First-principles data

TaV2MoO6 (space group R3) by r2SCAN+U and HSE06 → band center of the strongest IR absorption 485 1/cm, IIR of the strongest band 2205 km/mol, total infrared intensity 9001 km/mol, maximum polar-mode LO frequency ωLO 727 1/cm